Simulation summary

Q: What does PBEsol on r²SCAN geometries give for interstitial Hf in amorphous Ni50Ta50 (initial guess: largest voids, structure relaxed, mean across sites) (remark: not checked against measurements; a learned potential made the glass; other atoms move most in some hops)?
A: The transition-state solution energy for the easiest hop, relative to bulk hafnium is 2.08 eV.

Task: estimate the r2SCAN result for interstitial Zn in amorphous Ir45Ta55 (initial guess: largest voids, structure relaxed, mean across sites) (remark: not checked against measurements; a learned potential made the glass; other atoms move most in some hops).
Answer: transition-state solution energy for the easiest hop, relative to bulk zinc 1.58 eV

Q: What does RPBE on r²SCAN geometries give for interstitial Ta in amorphous Ta4N5 (initial guess: largest voids, structure relaxed, mean across sites) (remark: the same calculation in r2SCAN missed its lab check; a learned potential made the glass; the glass settled further at some sites; an estimate, as the glass settled further at some sites; single hops understate the barrier to diffusion)?
A: The transition-state solution energy for the easiest hop, relative to bulk tantalum is 1.70 eV.